Calculated properties

formula, case, method, result
gaseous AlH(AsH3)⁻, "doublet, rearranged, anion of: (arsine)hydridoaluminium", ωB97X-D3(BJ), zero-point energy 0.741 eV; lowest harmonic wavenumber 152 cm-1; highest harmonic wavenumber 2207 cm-1
gaseous SbH2I, name: dihydridoiodoantimony, ωB97X-D3(BJ), zero-point energy 0.393 eV
gaseous CH2FCH2⁺, "singlet, rearranged, cation of: 2-fluoroethyl radical", ωB97X-D3(BJ), zero-point energy 1.494 eV; lowest harmonic wavenumber 118 cm-1; highest harmonic wavenumber 3203 cm-1
gaseous W(iPr)F5⁻, "doublet, anion of: pentafluoro(isopropyl)tungsten", ωB97X-D3(BJ), zero-point energy 2.814 eV
gaseous SiF2(NEt2), name: (diethylamido)difluorosilicon, ωB97X-D3(BJ), zero-point energy 3.985 eV
gaseous dmae⁻, "singlet, anion of: 2-dimethylaminoethoxyl radical", ωB97X-D3(BJ), zero-point energy 3.796 eV
gaseous HfCl4(NH3)⁺, "doublet, cation of: amminetetrachlorohafnium", ωB97X-D3(BJ), zero-point energy 1.199 eV
gaseous SiMe2⁺, "doublet, cation of: dimethylsilicon", ωB97X-D3(BJ), zero-point energy 1.947 eV